A Fe substitutional on Si (Fe_Si) in alpha-quartz SiO2 (charge -2, spin 2, about C2 symmetry, nucleus: Si with 4 O at 1.55 to 1.65 Å, 3.14 Å from the atom with the most spin, mean of 2 alike) was studied in DD-PBE0 on HSE06 geometries (remark: the isotropic part lacks core polarization), where its isotropic part of the ²⁹Si hyperfine tensor equals -2.47 MHz and its anisotropic part b of the silicon-29 hyperfine interaction (where A∥ = a + 2b) equals -0.46 MHz.
Within r2SCAN+rVV10, an adsorbed Mo monomer on Cu(111) stretched biaxially by 1.5% is found to have a nearest Cu neighbor distance in the transition-state geometry of the most favorable hop of 2.53 Å, an adatom z coordinate at the saddle point of the easiest hop, with the clean surface's topmost atom at z = 0 of 2.06 Å, a Bader charge at the saddle point of the lowest-barrier hop of 0.39 e and a size of the adatom's Hirshfeld spin moment at the activated state of the easiest hop of 4.27 μ_B.
Within rev-vdW-DF2, Sb in place of one Rh atom 2.2 Å below the stepped Rh(211) surface (remark: this method missed its lab check on pure metals) is found to have a substitutional impurity formation energy (μ_Sb set by gaseous SbH3 minus 3/2 H2, μ_Rh by bulk solid Rh) of -1.98 eV and an impurity segregation energy, E(this site) − E(same site type 4.5 Å deep) of -0.39 eV.
Within rev-vdW-DF2, SiHF* dissociation into SiF* and H* on the Si-terminated C49-TiSi2(021) surface (a < c < b) (remark: not checked against measurements) is found to have a ΔE_rxn (species adsorbed separately) of -0.49 eV.
Within r2SCAN with HSE06 band edges + a hydrogenic model with r2SCAN's band mass, a Si substitutional on Ga (Si_Ga) in CuAu-I GaAlAs2 (ordered alloy) (remark: this method missed its lab check) is found to have a (+1/0) level relative to the valence band maximum of 1.83 eV and a (+1/0) level's depth below the conduction band minimum of 0.02 eV.
Within LDA, P21/c ZrO2 with 12.5% Al on the cation sublattice, 3.12% compensating vacancies on the O sublattice and sequential dopant filling of adjacent (010) cation planes (indexed in the polar cell) (no external stress, supercell composition Zr28Al4O62) is found to have a mean static dielectric constant at fixed strain of 18.1, a lowest principal low-frequency permittivity at constant strain, electronic plus ionic of 15.9, an intermediate principal value of the clamped static dielectric tensor of 18.7 and a maximum principal value of the clamped static dielectric tensor (constant strain) of 19.8.
the dissociation of gaseous LaH into La and H atoms was studied in CCSD(T)//ωB97X-D3(BJ) (remark: not checked against measurements; includes a large, rough spin-orbit shift; spin-contaminated; an atom's spin-orbit lowering may be too small), where its energy required to break the bond at T = 0 K equals 2.62 eV.
the gas-phase dissociative electron attachment e⁻ + SiCl2(OMe) → SiCl2⁻ + OCH3 was studied in ωB97M-V//ωB97X-D3(BJ) (remark: not checked against measurements), where its Eth (thermochemical, 0 K) equals 1.77 eV.
Within transition-state theory with Eckart tunneling on ωB97M-V//ωB97X-D3(BJ), the gas-phase reaction Al(CH3)3 + Si(NH2)4 → Al(CH3)2(NH2) + Si(CH3)(NH2)3 (second reactant: a molecular model of an amino group; surface modeled: silicon nitride) (remark: not checked against measurements) is found to have a common logarithm of the high-pressure limiting rate coefficient in cm³ molecule⁻¹ s⁻¹ at 100 °C of -20.7, a common logarithm of the high-pressure limiting rate coefficient in cm³ molecule⁻¹ s⁻¹ at 200 °C of -19.6, a common logarithm of the high-pressure limiting rate coefficient in cm³ molecule⁻¹ s⁻¹ at 300 °C of -18.9 and a common logarithm of the high-pressure limiting rate coefficient in cm³ molecule⁻¹ s⁻¹ at 400 °C of -18.4.
Within rev-vdW-DF2, the reaction TaCp(CO)2* → TaCp(CO)* + CO* on Si-terminated TaSi2(10-12) (remark: the barrier may be too low, as DFT didn't follow the whole path) is found to have a d(Ta–C) at the transition state for the bond being cleaved of 3.44 Å, an imaginary frequency of the transition state (magnitude, rigid slab) of 87 cm^-1, a transition-state net Bader charge of the adsorbate of 0.06 e and a ZPE correction to the forward barrier of 0.00 eV.
a shorted HfO2-based FeCAP (Pca21 phase, (111) orientation) with Rh(111) electrodes (single-domain film of 6 cation layers, sharp interfaces, fcc Rh electrodes strained to the film lattice, P relative to cubic fluorite) was studied in RPBE on r2SCAN+rVV10 geometries (remark: the same calculation in HSE06 missed its lab check), where its electron barrier Φe at the interface with negative bound polarization charge equals 2.18 eV, its n-type SBH (polarization into the interface) equals 2.27 eV, its hole SBH at the interface on the tail side of the polarization vector equals 2.36 eV and its hole Schottky barrier height with polarization pointing toward the interface equals 2.27 eV.
a near-interface Ga dangling bond with three N back-bonds at SiO2 on both polar faces of Al0.25Ga0.75N (0.6 Å into the Al0.25Ga0.75N from interface 1, the metal face, (0001), of Al0.25Ga0.75N against SiO2, total charge 0, reaction: among the atoms of Ga• + HF, a step that breaks O-H and forms O-H) was studied in HSE (remark: one path at one site in one model; a more direct path may be much lower; not checked against measurements), where its apparent activation energy relative to the separated neutral dangling bond and gas-phase HF equals 0.38 eV.
As on Si's site in diamond cubic Si in Fd-3m (charge +1, no free-carrier scattering, 1e20 defects/cm³) was studied in PBEsol (partly with r2SCAN force constants) + T-matrix and Boltzmann transport (remark: the same calculation in r2SCAN missed its lab check on dopants that give free carriers), where its average phonon-defect relaxation rate 1/τ at 1 THz, force-constant change only equals 0.0012 ns⁻¹, its average phonon-defect relaxation rate 1/τ at 1.5 THz, force-constant change only equals 0.0092 ns⁻¹, its average phonon-defect relaxation rate 1/τ at 2 THz, force-constant change only equals 0.043 ns⁻¹, its average phonon-defect relaxation rate 1/τ at 3 THz, force-constant change only equals 1.2 ns⁻¹, its average phonon-defect relaxation rate 1/τ at 4 THz, force-constant change only equals 9.4 ns⁻¹ and its average phonon-defect relaxation rate 1/τ at 6 THz, force-constant change only equals 2.6 ns⁻¹.
Within harmonic transition-state theory on RPBE//rev-vdW-DF2, the reaction Al(acac)I2* → Al(acac)I* + I* on Al-terminated θ-CuAl2(001) (acac: acetylacetonate) (remark: an adsorbate has partly split) is found to have a log10(kf/s⁻¹) at 200 °C of 11.7, a log10(kf/s⁻¹) at 300 °C of 11.8 and a log10(kf/s⁻¹) at 400 °C of 11.9.
the cleavage of the Si–N bond by aqueous F⁻ in the Si(CH3)3-NHSiH3 cluster model of SiCN (3 more waters included explicitly, 1 mol dm⁻³ etchant, proceeds directly with no adduct) was studied in ωB97M-V/SMD//B3LYP-D4 (remark: this method missed its lab check; the change with temperature is unreliable; ωB97M-V's Si-N barriers are far below those from measured etch rates), where its activation free energy at 80 °C (largest rise from the reactants or any earlier minimum) equals 116.2 kJ/mol and its common logarithm of the transition-state theory (TST) rate per bond per second in 1 molar etchant at 80 °C equals -4.3.
the unimolecular gas-phase decomposition of RuI2(CO) to RuI2 + CO was studied in ωB97M-V//ωB97X-D3(BJ) (remark: not checked against measurements), where its energy required to break the bond at T = 0 K equals 1.39 eV.
C on Si's site with added H near the interface of SiO2 on Si(001) (3.8 Å into the Si from interface 1) was studied in HSE (remark: one site in one model; one charge is only metastable; this method missed its lab check), where its +1/0 CTL with respect to the VBM of Si equals -0.06 eV.
Within scalar-relativistic CCSD(T), the isolated neutral H–Re diatomic system (lowest-lying state found, central collision (b = 0), energy in the centre-of-mass frame) (remark: not checked against measurements; lacks spin-orbit coupling, which matters here) is found to have a minimum internuclear distance at a collision energy of 1 eV of 1.195 Å, a minimum internuclear distance at a collision energy of 3 eV of 1.115 Å, a minimum internuclear distance at a collision energy of 10 eV of 0.956 Å, a minimum internuclear distance at a collision energy of 30 eV of 0.762 Å and a minimum internuclear distance at a collision energy of 100 eV of 0.545 Å.
ZnO (wurtzite), Mg content 25% of all cation sites, Mg in alternate (0001) layers only (no applied stress, Zn36Mg12O48 supercell, polarization reversed uniformly by way of the layered hexagonal phase) was studied in r2SCAN+rVV10 (remark: this method missed its lab check; real films switch at far lower fields), where its forward-switching intrinsic Ec, from the steepest gradient of the energy–polarization path equals 14.0 MV/cm and its intrinsic Ec from the steepest slope of the path (backward) equals 14.0 MV/cm.
Within r²SCAN, an O atom (bonded to 3 Ga; 2.65 Å from the defect) at interstitial H (charge -1; as H on metal; nearest metals Ga at 1.5 Å, Ga at 2.8 Å, Ga at 3.1 Å, Ga at 3.3 Å and In at 3.4 Å) in amorphous In-Ga oxide (In:Ga = 1:5) (remark: such values missed their lab check; a learned potential made the glass; usually not the lowest form at this charge) is found to have a ¹⁷O NMR quadrupolar coupling parameter C_Q of 5.56 MHz and a quadrupole asymmetry parameter η of 0.15.
Within ωB97M-V without VV10//ωB97X-D3(BJ), gaseous POCl (name: chlorooxophosphorus) is found to have a dipole moment of 1.97 D.
a freestanding ZrO2 membrane with (011) faces and 8 cation layers, derived from the monoclinic P21/c polymorph (bare 2×1 slab) was studied in r2SCAN on r2SCAN+rVV10 geometries (remark: not checked against measurements), where its E_surf (mean of both faces) equals 1.59 J/m², its ΔE vs. bulk monoclinic (P21/c) equals 470.2 meV per cation and its absolute electrostatic potential energy difference between the vacuum regions on either side of the slab equals 0.00 eV.
Within r2SCAN on HSE06 geometries, an Al substitutional on In (Al_In) in bixbyite In2O3 in No. 206 (charge +1, spin 1/2, on the In site with 6 O at a mean 2.19 Å, about C2 symmetry, nucleus: In with 6 O at 2.12 to 2.34 Å, 2.34 Å from the atom with the most spin, mean of 2 alike) is found to have a CQ(¹¹⁵In) of 206 MHz and a net spin within the atom's Voronoi cell of -0.004 electrons.
Within r2SCAN-D4//PBE0-D3(BJ), the gas-phase reaction As(NMe2)3 + NH3 → As(NH2)(NMe2)2 + HNMe2 (remark: not checked against measurements) is found to have a reaction enthalpy at 298 K of 8.7 kJ/mol.
A Ga atom (bonded to 4 O; 3.48 Å from the defect) at an O vacancy (charge +2; the missing O was bonded to 1 In, 2 Ga and 1 Zn; nearest metals Ga at 2.2 Å, Ga at 2.2 Å, In at 2.3 Å, Zn at 2.7 Å and In at 3.3 Å) in a-InGaZnO4 was studied in r²SCAN (remark: not checked against measurements; a learned potential made the glass; without the cell's charged background, about 0.2 eV higher per unit of positive charge; with the core hole its sign may differ), where its Ga 1s binding energy shift in the initial-state approximation, relative to the Ga mean in the pristine film equals 0.11 eV and its defect-induced initial-state shift in the Ga 1s binding energy of the same atom equals 0.22 eV.
Within ωB97M-V//ωB97X-D3(BJ), dissociative electron ionisation of an isolated CH2OH molecule giving neutral HOCH, H⁺ and 2 outgoing electrons (parent molecule: hydroxymethyl radical) (remark: not checked against measurements) is found to have an Eth (thermochemical, 0 K) of 16.89 eV.
gaseous Ti(MeCp)I3 (name: triiodo(methylcyclopentadienyl)titanium) was studied in ωB97M-V without VV10//ωB97X-D3(BJ), where its dipole moment equals 4.81 D.
polar orthorhombic (Pca21) HfO2 with Y on 6.25% of the cation sites and compensating vacancies on 1.56% of the O sites ((111) film at -2% biaxial strain, one quasi-random Hf30Y2O63 cell) was studied in r2SCAN+rVV10, where its effective coordination number (ECN) of Y equals 6.4, its mean bond length at Y sites equals 2.238 Å, its effective coordination number (ECN) of Hf equals 6.7, its mean bond length at Hf sites equals 2.115 Å, its effective coordination number (ECN) of O equals 3.4 and its mean bond length at O sites equals 2.119 Å.
the gas-phase ion-pair formation e⁻ + Hf(NH2)(NMe2)2 → Hf(NMe2)2⁺ + NH2⁻ + e⁻ was studied in PBE0-D3(BJ)//ωB97X-D3(BJ) (remark: not checked against measurements), where its Eth (thermochemical, 0 K) equals 9.40 eV.
Within rev-vdW-DF2, MoOBr4 adspecies on the Si termination of tetragonal MoSi2(112) (remark: the surface itself rearranges; some starts fell apart, so it may be short-lived) is found to have a ΔE_ZPE upon adsorption of 0 eV, an adsorbate net charge from Bader charge analysis of -1.97 e, an adsorption-induced work function change at a coverage of one adsorbate per 1.24 nm² of 0.88 eV and a largest harmonic frequency of the adsorbed species of 625 cm^-1.
A B substitutional on Ge (B_Ge) in α-quartz GeO2 in No. 152 (charge 0, spin 1/2, about C1 symmetry, nucleus: O with 1 Ge at 1.78 Å, with the most spin) was studied in r2SCAN on HSE06 geometries (remark: in a test radical the isotropic part was over 25% off the all-electron value), where its a_iso(¹⁷O) equals -93.7 MHz and its b(¹⁷O) in A∥ = a + 2b equals -136 MHz.
Within r²SCAN, Al in an interstitial position (Al_i) in tantalum carbide (TaC) in No. 225 (remark: not checked against measurements) is found to have a solution energy of Al relative to bulk Al of 8.10 eV.